Calculated properties

Task: estimate the PBEsol interface lineup with HSE06 oxide band edges result for TiC on 1.8 nm HfO2 and 0.4 nm SiO2, cap plane with 1 Al, oxygen plane with 2 N, contact plane with 4 Al.
Answer: effective work function 4.52 eV